Calculated properties

Crystal	System	Method	Remark	Adsorption energy before reaction (negative if bound) [eV]	Reaction energy (from the separated reactants to the separated products) [eV]	Reaction energy (from the separated reactants to the separated products, at the best site found) [eV]	Reaction energy (from the separated reactants to the adsorbed products, before desorption) [eV]	Desorption energy of the gaseous product [eV]
α-cristobalite SiO2(101) with single silanols (one OH per surface Si) at 4.9 per nm²	reaction O-SiH(NMe2)2* + H2O2 → O-Si(NMe2)2(OH)* + H2O (oxidant's insertion; following O-H* + SiH(NMe2)3 → O-SiH(NMe2)2* + HNMe2; the grafted Si is bonded to one O of the surface), A = 1.63 nm² per surface cell	ωB97M-V//r2SCAN+rVV10	not checked against measurements	-0.74	-4.71	-4.82	-5.38	0.67